According to r²SCAN, A15 SnMo₃ (Pm3̄n) has a density of states within about 0.4 eV of the Fermi energy of 0.566 states/eV per atom.
According to mBEEF, Sn₃AuBa (I4mm) (remark: doubtful: it includes the strain energy of another functional's geometry) has a ΔEf of -0.63 eV/atom.
According to SCAN+rVV10, a (101) film of PdNb (roughly 9 Å in thickness, a {111} face of the cubic parent, outermost niobium substituted with cadmium) has a workfunction of 4.39 eV.
At the r²SCAN level, Ga₆Ti₁₀C (P3̄1m) shows a density of states within about 0.4 eV of the Fermi energy of 0.843 states/eV per atom.
According to revTPSS, Al₇P₄Sb₂As (P1) has a ΔEf of -0.39 eV/atom.
According to r²SCAN+D3(BJ)-ATM, Pt₂La₃Ge₄ (C2/m) has a density of states within about 0.2 eV of the Fermi energy of 0.451 states/eV per atom.
At the PBEsol level, a (110) film of iron monosilicide (FeSi) (around 14 Å in thickness) shows a lattice constant a of 2.733 Å, a unit-cell parameter b of 3.865 Å, a mean NN distance of 2.329 Å and a separation of the outermost nuclei along the surface normal of 11.72 Å.
At the PBE0 level, chalcopyrite copper indium disulfide (I4̄2d) shows a calculated maximum gap around the Fermi energy of 1.961 eV and a calculated occupied-unoccupied gap of 1.961 eV. In experiments on it, the band gap is 1.53 eV (chalcopyrite, 300 K).